Calculated properties

| Formula | System | Method | Remark | E<sub>seg</sub> relative to the same defect in bulk TiSi<sub>2</sub> (negative = bound) [eV] |
|---|---|---|---|---|
| diffusion of the interstitial B along the coincidence interface of C54 TiSi2(001) with Si-terminated 3C-SiC(111) | surface unit cell ratio 3:7, rotation angle 10.7°, SiC strain 1.6% and 1%, axis convention a < b < c | DFT-PBEsol | the same calculation in r2SCAN missed its lab check; an idealized interface | -0.39 |